Formula, Symmetry, Functional, Result
intermetallic Sc2Rh3Al9, "C2/c, no. 15", r²SCAN, 3d orbital population per Sc atom (occupied states) 2.0; band center ε_3d − E_F of occupied Sc states -1.76 eV; 4d orbital population per Rh atom (occupied states) 8.5; band center ε_4d − E_F of occupied Rh states -3.15 eV; 3p orbital population per Al atom (occupied states) 2.2; band center ε_3p − E_F of occupied Al states -3.52 eV
Ra2SiPo2S2, "P2_1/m, no. 11", r²SCAN+rVV10, minimum Si–S interatomic distance 2.13 Å; minimum Si–Po interatomic distance 2.62 Å; minimum Ra–S interatomic distance 3.28 Å
CrRhPt2, I4/mmm, r²SCAN, minimum Cr–Rh interatomic distance 2.71 Å; shortest Pt–Pt distance 2.71 Å
intermetallic Ti2NiIr, "Fmmm, no. 69", r²SCAN, wavelength of the reflectance dip 590 nm; reflectance at the dip 45 %